Crystal, System, Theory, Remark, "Energy change from the bare film (per O added as a peroxide, taking up O2, negative if favorable) [eV]", "Change in ionisation energy from the bare film (from the bulk band edge, mean of both faces) [eV]"
a free-standing (112) film of 8 cation layers cut from tetragonal (P42/nmc) ZrO2, "indexed on a 3.6 × 3.6 × 5.2 Å cell, with 3 × (O added as a peroxide) on each face per 37 Å² cell", r²SCAN+rVV10, not checked against measurements; the bare film is only metastable, 0.247, 1.62